Computed values

According to PBE+D3(BJ), the point defect Bi_{Se} in SnSSe (P-3m1, #164) (1 in 8) (remark: doubtful) has a lattice constant c of 11.86 Å, a mean distance between the dopant and its 3 nearest neighbours of 3.125 Å and a change in average atomic volume of -0.014 %. According to PBE, A-type scandium oxide(0001) surface (5.6 Å film) has a VBM depth below vacuum of 7.05 eV.